Crystal  Space group  System  Functional  Remark  Result
Cr2PdTe6  P-31m  sheet, 1 layer  r²SCAN+rVV10  -  magnetic moment 0.58 μB per atom
Ba2TiS3Se  Immm  (010) surface, 4.9 Å film  DFT (PBEsol)  -  valence band maximum below the vacuum level 4.59 eV
AsGaO$_4$(1 1 0)  C222$_1$, orthorhombic  t$_{film}$ = 10.0 Å  LAK  -  valence band maximum below the vacuum level 8.46 eV
Cu$_2$Nb  I4/mmm, tetragonal  -  BEEF-vdW  doubtful: it includes the strain energy of another functional's geometry  formation energy 0.09 eV per atom
Y5Cu4Al  P4/mmm  (110) surface, 7.3 Å film  hybrid DFT (HSE06)  -  calculated band gap E$_g$ 0.00 eV
O$_4$RhSb  I4$_1$md, tetragonal  neutral H interstitial, 24-atom host supercell  DFT (PBEsol)  -  density of states within about 0.4 eV of the Fermi energy 0.232 states/eV per atom
Fe3Mo3Co  I4mm  -  PBEsol+DMFT  -  maximum long-time d-shell magnetic moment in the paramagnetic phase 1.661 μ_B; maximum short-time (τ = 0) d-shell moment 2.235 μ_B
As$_4$Cd$_2$Ge  Pnma, orthorhombic  Hf replacing Cd, substituted fraction x = 1/8  DFT (PBEsol)  -  calculated HOMO-LUMO energy gap ΔE$_{HL}$ 0.000 eV
ordered PbZr$_{0.5}$Ti$_{0.5}$O$_3$  Cm, monoclinic  neutral Pb vacancy (5-fold site), 40-atom host supercell  DD-RSH-CAM+SOC  doubtful  calculated largest energy gap near the Fermi level 2.340 eV
IrPtSn$_4$(1 0 1)  P4/mmm, tetragonal  t$_{film}$ = 3.7 Å  DFT (PBEsol)  -  work function 4.13 eV
AlC$_2$CrTi$_4$  P$\bar{6}$m2, hexagonal  Mg replacing Ti (site 1 of 2), 6.25% Mg-doped  HISS  -  density of states within about 0.4 eV of the Fermi energy 0.306 states/eV per atom; near-E$_F$ spin polarization 37.95 %; M$_{tot}$ per cell 15.09 μ_B; largest local magnetic moment (spin contribution) 4.396 μ_B
MgSnN2  Pna21  (100) surface, 8.9 Å film  MS1  -  valence band maximum below the vacuum level 4.77 eV
CdSTe$_2$Zn$_2$  C222, orthorhombic  -  MACE-MPA-0 (machine-learned potential)  -  Voigt–Reuss–Hill shear modulus 19.16 GPa; isotropic Young's modulus in the Voigt–Reuss–Hill (VRH) scheme 51.27 GPa; ν (Hill average) 0.338
Sr6Sn2O  P21/c  neutral O vacancy, 36-atom cell  hybrid DFT (HSE06)  doubtful: the k-points may have missed a band edge, or a crossing of bands  calculated largest energy gap near the Fermi level 0.321 eV; calculated HOMO-LUMO energy gap ΔE$_{HL}$ 0.321 eV
O$_4$SnSr$_2$(1 1 0)  Cmce, orthorhombic  t$_{film}$ = 10.4 Å  hybrid DFT (HSE06)  -  valence band maximum below the vacuum level 6.03 eV
CaZn$_5$Zr$_4$(1 1 0)  P4/mmm, tetragonal  t$_{film}$ = 4.7 Å  DFT (PBEsol)  -  specific surface energy 1.55 J m-2